HSE06 on r²SCAN geometries gives an ordered alloy formed by replacing 1 out of every 16 Si atoms with In in Si in #227 (Si15In (F-43m), uncharged cell, pure shear stress on (111) along [11-2], other stresses zero) (remark: on a coarse k-mesh that may miss the band edges) a band gap at the r2SCAN peak stress (highest occupied to lowest unoccupied level, zero if the solute adds carriers) of 0.00 eV.

r²SCAN predicts that HfO2 in P21/c (baddeleyite structure, axes a < b < c, β = 100°, in uniaxial strain normal to (100), lateral lattice held) (remark: past the first instability in r2SCAN; on a coarse k-mesh that may miss the band edges) has a band-gap energy at the highest point of the r2SCAN stress–strain curve of 3.94 eV.

r²SCAN gives SiC in P63mc (4H polytype, in compression along [2-1-10], other stresses relaxed) (remark: on a k-mesh that may miss the band edges) a theoretical Eg under 10% compression of 1.15 eV, a theoretical Eg under 12% compression of 0.75 eV, a theoretical Eg under 14% compression of 0.28 eV and a theoretical Eg under 16% compression of 0.00 eV.

HSE gives the Σ5 (310)[001] symmetric tilt grain boundary in diamond-cubic Ge (remark: from thin grains and few k-points, so it can be tenths of an eV off) a theoretical band gap Eg of 1.38 eV, a highest occupied level vs. bulk VBM of -0.33 eV and an energy of the lowest empty state relative to the bulk conduction-band edge of 0.34 eV.

GGA-PBEsol predicts that the symmetric Σ17 (223) tilt boundary about [1-10] in diamond-structured C (remark: from thin grains and few k-points, so it can be tenths of an eV off; a lower structure may exist) has a theoretical band gap Eg of 4.12 eV.

HSE06 on r²SCAN geometries predicts that an ordered alloy formed by replacing 1 out of every 8 Al atoms with Sn in AlN in #186 (wurtzite phase, neutral Al7SnN8 cell with P3m1 symmetry, under uniaxial tensile stress in the [0001] direction) (remark: on a coarse k-mesh that may miss the band edges) has a band gap at the r2SCAN peak stress (highest occupied to lowest unoccupied level, zero if the solute adds carriers) of 0.00 eV.

r²SCAN predicts that InP in F-43m (in hydrostatic tension) (remark: on a k-mesh that may miss the band edges) has a theoretical E_gap (avg. linear strain = 10%) of 0.00 eV, a theoretical E_gap (avg. linear strain = 12%) of 0.00 eV, a theoretical E_gap (avg. linear strain = 14%) of 0.00 eV, a theoretical E_gap (avg. linear strain = 16%) of 0.00 eV and a theoretical E_gap (avg. linear strain = 18%) of 0.00 eV.

HSE06 on r²SCAN geometries gives GaN in #186 (wurtzite, uniaxial compression along [10-10], all other stress components relaxed) (remark: on a coarse k-mesh that may miss the band edges) a band-gap energy at the highest point of the r2SCAN stress–strain curve of 2.62 eV.

r²SCAN gives an ordered alloy formed by replacing 1 out of every 4 Ga atoms with Al in GaAs in #216 (charge-neutral Ga3AlAs4 cell with P-43m symmetry, under [111] uniaxial tensile stress, remaining stresses zero) (remark: on a k-mesh that may miss the band edges) a theoretical energy gap Eg at 0% elongation (top of the filled states to bottom of the empty states, vanishing if the solute adds free electrons or holes) of 1.26 eV, a theoretical energy gap Eg at 1% elongation (top of the filled states to bottom of the empty states, vanishing if the solute adds free electrons or holes) of 1.18 eV, a theoretical energy gap Eg at 2.5% elongation (top of the filled states to bottom of the empty states, vanishing if the solute adds free electrons or holes) of 1.04 eV, a theoretical energy gap Eg at 5% elongation (top of the filled states to bottom of the empty states, vanishing if the solute adds free electrons or holes) of 0.77 eV, a theoretical energy gap Eg at 7.5% elongation (top of the filled states to bottom of the empty states, vanishing if the solute adds free electrons or holes) of 0.49 eV and a theoretical energy gap Eg at 10% elongation (top of the filled states to bottom of the empty states, vanishing if the solute adds free electrons or holes) of 0.25 eV.

r²SCAN gives the Σ83 (735)[11-2] symmetric tilt grain boundary in rock-salt MgO (remark: from thin grains and few k-points, so it can be tenths of an eV off; the two grains' band edges are offset, which narrows the gap) a theoretical band gap Eg of 3.50 eV.

r²SCAN+rVV10 gives cleavage along the (10-10) plane of BN in #194 (layered hexagonal form, fracture between atomic planes initially 1.44 Å apart, B and N in the top layer of each fracture surface) (remark: on a k-mesh that may miss the band edges) a theoretical band gap of the widely separated, unrelaxed cleaved halves of 0.00 eV.

r²SCAN gives cleavage along the (0001) plane of Si3N4 in #176 (beta-Si3N4 lattice, parted where the atomic layers are 1.45 Å apart, each half ending in a layer of Si and N) (remark: on a k-mesh that may miss the band edges) a theoretical band gap at a rigid opening of 1.4 Å of 1.46 eV, a theoretical band gap at a rigid opening of 1.9 Å of 1.04 eV, a theoretical band gap at a rigid opening of 2.6 Å of 0.84 eV and a theoretical band gap at a rigid opening of 3.6 Å of 0.78 eV.